Calculated properties

r2SCAN run on W2ReO9 (No. 65), neutral O monovacancy (V_O) (site 1 of 4), simulation box of 24 atoms finished: mean radial shift ⟨Δr⟩ of the defect's first neighbours (negative if inward) = 0.238 Å, maximum host-atom displacement = 0.254 Å
r2SCAN run on In2TeS4 (No. 87), neutral Te monovacancy (V_Te), simulation box of 28 atoms finished: mean radial shift ⟨Δr⟩ of the defect's first neighbours (negative if inward) = 0.079 Å, maximum host-atom displacement = 0.158 Å
HSE06 run on Ba3SnS4 (No. 25), neutral Sn monovacancy (V_Sn), simulation box of 32 atoms finished: mean radial shift ⟨Δr⟩ of the defect's first neighbours (negative if inward) = 0.707 Å, maximum host-atom displacement = 1.728 Å
r2SCAN run on NbCr2Pd9 (No. 123), neutral antisite Pd on the Nb sublattice (Pd_Nb), simulation box of 48 atoms finished: mean radial shift ⟨Δr⟩ of the defect's first neighbours (negative if inward) = 0.037 Å, maximum host-atom displacement = 0.050 Å